Within r2SCAN+rVV10, polar orthorhombic (Pca21) HfO2 with uncompensated vacancies on 3.12% of the O sites ((001) film at 0% biaxial strain, Hf32O62 cell) (remark: not checked against measurements) is found to have an a-axis length of 5.230 Å, a cell length b of 5.015 Å and a cell parameter c of 5.025 Å.
Within ωB97M-V//ωB97X-D3(BJ), gaseous AlCl2(PH3) (name: dichloro(phosphine)aluminium) is found to have an Al 3s AO contribution to the ionized MO (vertical ionization) of 38 %, an Al 3p AO contribution to the ionized MO (vertical ionization) of 27 %, a Cl 3p AO contribution to the ionized MO (vertical ionization) of 18 %, an ionized-orbital character not attributable to occupied free-atom shells (vertical ionization) of 7 % and an rms radius of the hole orbital for vertical ionization of 2.0 Å.
C out-diffusion at the Pd(111) surface (1.7 C atoms/nm², from its most stable site up to 2.15 Å deep to that on the surface) was studied in r2SCAN+rVV10 + harmonic transition-state theory on rescaled rev-vdW-DF2 geometries and vibrations, where its log₁₀(k/s⁻¹) at 200 °C equals 2.7, its log₁₀(k/s⁻¹) at 300 °C equals 4.4 and its log₁₀(k/s⁻¹) at 400 °C equals 5.7.
the reaction (Cp)* → CHCHCHCHCH* on Ni/Si-terminated NiSi(111) was studied in r2SCAN+rVV10//rev-vdW-DF2 (remark: the same calculation in rev-vdW-DF2 missed its lab check), where its activation energy from the adsorbed reactant equals 1.63 eV.